Computed values

compound & space group & system & functional & surface energy γ [J/m^2] \\
\hline
YAgOSe & R-3m & (11-20) surface, 7.9 Å film & HSE06 & 0.46 \\
Ag1 As1 Ga2 Se2 & I$\bar{4}$m2 & (100) surface plane, thickness t = 4.0 Å & r2SCAN+D4 & 0.51 \\